DFT results

According to r2SCAN, Mg₃Al₄Hf(HPO₄)₄(PO₄)₄·8H₂O in P1 has a net magnetic moment μ of 0.0 μ_B/atom.

According to r2SCAN, Nd₂InTe (neodymium indium telluride) in R-3m has an E_f of -1.1 eV atom⁻¹.

According to r2SCAN+U, KNiIO₆ in P312 has a mass density of 4.12 g/cm3 and an energy relative to the most stable decomposition products of 13 meV atom⁻¹.

According to r2SCANh, Pb₇CdZr₄Ti₄O₂₄ in Fmm2 has a calculated band gap with SOC of 3.31 eV, a mass density of 7.74 g/cm3 and an energy relative to the most stable decomposition products of 57 meV atom⁻¹.

At the r2SCAN level, ZrCu₂Si₂ (zirconium copper silicide) in I4/mmm shows an E_f of -0.5 eV atom⁻¹.

At the r2SCAN+rVV10 level, Sr₂Cu₂In intermetallic in R-3m shows an average surface energy of the equilibrium crystal shape of 0.61 J/m², a surface area fraction of the dominant form on the equilibrium crystal shape of 42 %, a particle flatness (Wulff model) of 2.027, an elongation of the Wulff polyhedron of 1, a sphericity of the Wulff shape of 0.86 and a formation energy of a 5 nm nanoparticle of 0.003 eV atom⁻¹.

According to HSE06, LuInO₃ (lutetium indium oxide) in Pba2 (no spin) has a calculated Eg (direct) of 3.58 eV and a mass density of 8.28 g/cm3. Measurements on LuInO3 (P63cm) find a density of 8.3 g/cm³.

At the r2SCAN level, Ti₂FeRu₂Rh₃B₂ in Pbam shows a shear elastic modulus of 126 GPa and an elastic modulus of 324 GPa.

At the r2SCAN level, the (100) surface of Mg3TiO4 in Pm-3m shows a surface formation energy of 1.0 J/m².

At the r2SCAN+rVV10 level, CdGaAsS in R3m shows a net magnetic moment μ of 0.0 μ_B/atom.

At the r2SCAN level, Ca₂BiO₂(AsO₄) in Cmc2₁ shows a net magnetic moment μ of 0.0 μ_B/atom.

At the r2SCAN level, Ti2CoSi2 in C2/m shows a mass density of 5.08 g/cm3, an energy relative to the most stable decomposition products of 23 meV atom⁻¹, a cohesive energy of 5.44 eV atom⁻¹ and a total density of states (TDOS) at EF of 0.47 per eV per atom.

According to r2SCAN, Ca₇Ga₃N₂ (calcium gallium nitride) in Cmmm has a mass density of 3.11 g/cm3, an energy relative to the most stable decomposition products of 19 meV atom⁻¹, a cohesive energy of 3.43 eV atom⁻¹ and a total density of states (TDOS) at EF of 0.46 per eV per atom.

According to r2SCAN, Ca7Ta32VO88 in P312 has an E_f of -3.2 eV atom⁻¹.

At the r2SCAN, against HSE06's band edges level, Fe in an interstitial position in K2NiF4-type Ca₂SiO₄ shows a donor ionization energy ΔED from the conduction band edge of 1.32 eV, an acceptor level above the VBM of 5.32 eV and a min(ET − EV, EC − ET) for the deepest defect level of 2.97 eV.

At the r2SCAN level, a (100)-oriented surface of Y₁₆CuZn₇S₃₂ (yttrium copper zinc sulfide) in P-43m shows an electron work function of 5.9 eV.